DFT results

| crystal | symmetry | case | method | average DOS within approximately ±0.4 eV of the Fermi level [states/eV per atom] |
|---|---|---|---|---|
| AgPdY2 | Fm-3m, no. 225 | substitutional Pb impurity at the Ag site (PbAg), doped with 12.5% lead | HSE06 | 0.532 |